With HISS, we obtain for NbPtSi in Pnma a density of states within about 0.4 eV of the Fermi energy of 0.394 states/eV per atom. Calculations on the neutral point defect V_Pt in MgZr2Pt2 in P4/mbm (periodic cell with 30 atoms) with vdW-DF2 yield a density of states within about 0.4 eV of the Fermi energy of 0.743 states/eV per atom. Calculations on MgIrGe in P4/nmm with GGA-PBEsol yield a density of states within about 0.4 eV of the Fermi energy of 0.379 states/eV per atom. Calculations on I substituting for Te in Nb2Te in P4/nmm (1 in 8) with r2SCAN+D3(BJ) yield a density of states within about 0.4 eV of the Fermi energy of 0.649 states/eV per atom.